zincblende cadmium monosulfide, Pb atom occupying a Cd lattice site (Pb_{Cd}) by HSE06 -> nearest-neighbour Pb–S distance, charge state +2 2.52 Å, off-centre displacement of the Pb atom at charge +2 0.01 Å, nearest-neighbour Pb–S distance, charge state +1 2.64 Å, off-centre displacement of the Pb atom at charge +1 0.02 Å